Simulation summary

crystal, symmetry, case, functional, remark, result
Au4Pd4Cr, I4/mmm, -, MACE-MPA-0 (machine-learned potential), not the ground state, E_f -0.06 eV per atom
Ba2Pt6GeAs, R-3m, "(10-10) surface, 7.7 Å film", PBEsol, -, calculated band gap Eg 0.00 eV
Pt5Zn2Al, Pbam, "(100) surface, 8.1 Å film", HSE06, -, average DOS within approximately ±0.2 eV of the Fermi level 0.304 states/eV per atom
In2Ca4O (110), I4_1/amd, 8.6-Å-thick slab, PBEsol, -, surface energy σ 0.87 J m⁻²
PdZrSc2, P4/mmm, -, PBEsol, -, bulk modulus B0 92 GPa
Bi2SOTe, I-4m2, -, SCAN, doubtful: it includes the strain energy of another functional's geometry, enthalpy of mixing ΔH_mix from the I4/mmm end members Bi2O2Te and Bi2S2Te 193.5 meV atom⁻¹
Sr2BaO3, Immm, -, LDA, doubtful, electron effective mass m* 0.50 mₑ
theta-TaN, P-6m2, "Ti substituting for Ta, 1 in 18", HSE12s, -, average DOS within approximately ±0.4 eV of the Fermi level 0.173 states/eV per atom